Calculated properties

| Compound | Space group | Case | Method | Remark | Result |
|---|---|---|---|---|---|
| anatase (TiO2) | - | substitutional F on the O site | a hydrogen-like model (on r2SCAN's band mass) | a hydrogen-like estimate | defect's donor level, below the conduction-band bottom 0.00 eV; defect's deepest level, from the nearer band edge 0.00 eV |
| (30-31) intermetallic Ru3Os surface | P6_3/mmc | - | r2SCAN meta-GGA | - | work function 4.9 eV |
| lanthanum magnesium oxide La2MgO4 | Cmce | - | HSE06 hybrid DFT | - | energy of formation -3.3 eV/atom |
| Sn8Tl7NaP8S32 | P1 | - | HSEsol | - | theoretical band gap with spin-orbit coupling 2.11 eV; density 4.46 g/cm³; energy above competing phases 6 meV/atom |
| cadmium zinc selenide Cd15ZnSe16 | Im-3m | - | B3LYP | - | volume 24 Å³/atom |
| Zn7Be8RhS16 | P1 | - | r2SCAN meta-GGA | the magnetic order is undecided | net moment 0.1 μB/atom |
| Y2SiSe | I4_1/amd | - | r2SCAN meta-GGA | 87% if the elements aren't told apart | share of the equilibrium shape on its main form of face 56 % |
| In7SbSi8O28 | C2 | - | r2SCANh | - | energy of formation -2.5 eV/atom |